First-principles data

RbAu2SbSe4 (space group I222) by r2SCAN+rVV10 → E_above_hull 63 meV/atom, E_coh 3.15 eV per atom, calculated density 6.21 g/cm3, SOC-corrected formation energy -0.378 eV per atom
Na₃VO₂(HIO₆)·5H₂O (space group P1̄, No. 2) by r2SCAN+rVV10 → n(V 3d) per atom summed over filled states 2.9, DOS-weighted average of E − E_VBM over occupied V 3d states -2.70 eV, n(H 1s) per atom summed over filled states 0.4, DOS-weighted average of E − E_VBM over occupied H 1s states -6.26 eV, n(I 5p) per atom summed over filled states 1.5, DOS-weighted average of E − E_VBM over occupied I 5p states -5.84 eV
Y₄GeBi₂Se (space group P2/m, No. 10) by r2SCAN+rVV10 → cell volume per atom 27.8 Å³/atom
Sr2CrZrO6 (space group I4/m) by r2SCAN+U → formation energy per atom -3.15 eV per atom